Calculated properties

Within HSE06 ΔSCF on r²SCAN geometries, the complex formed by a Ge dopant on a La site and a Hf dopant on a La site in hexagonal La2O3 [P-3m1, trigonal] (charge +2, atom: O with 1 Ge at 1.81 Å, 1 Hf at 2.17 Å and 2 La at 2.56 to 2.57 Å, 1.8 Å from the defect) (remark: such values missed their lab check) is found to have an O 1s binding energy shift with respect to the corresponding site in the pristine bulk of 1.59 eV and an O 1s core-level binding energy shift relative to the average over O sites in the perfect crystal of 1.72 eV.
Within r²SCAN ΔSCF on HSE06 geometries, an O atom (bonded to 3 Hf at 2.13 to 2.23 Å; 2.4 Å from the defect's centre; 2.5 Å into the amorphous HfO2 from the interface) at an O vacancy (charge 0; 0.4 Å into the amorphous HfO2 from the interface) in a stack of a-HfO2-coated a-In3GaZn2O8 (remark: atoms' shifts narrowly missed their lab check; one small model of the interface) is found to have an O 1s chemical shift relative to the same atom in the absence of the defect of -0.05 eV.
Within r²SCAN ΔSCF, the complex formed by an O dopant on a P site and an O dopant on a P site in zinc blende GaP (charge +2, atom: O with 3 Ga at 1.98 to 2.03 Å, part of the defect) (remark: such values missed their lab check; one k-point can split like atoms by about 0.3 eV) is found to have an O 1s BE shift referenced to the oxygen-on-phosphorus defect with charge +1 of 0.26 eV, an O 1s BE shift due to initial-state effects, relative to the O-on-P defect at q = +1 of 0.19 eV and a core-hole screening contribution to the O 1s binding-energy shift with respect to substitutional O_P with charge +1 of 0.07 eV.
An O atom (neighbours Ga at 1.87 Å (which has 5 O), In at 2.11 Å (6 O), In at 2.12 Å (6 O)) in non-crystalline In–Ga–Zn oxide with [In]:[Ga]:[Zn] = 3:2:1 (undefected host, quenched structure no. 7) was studied in LAK ΔSCF on r²SCAN geometries (remark: not checked against measurements; a learned potential made the glass), where its core-electron binding energy shift ΔCEBE of O 1s from the O mean in the defect-free film equals -0.27 eV.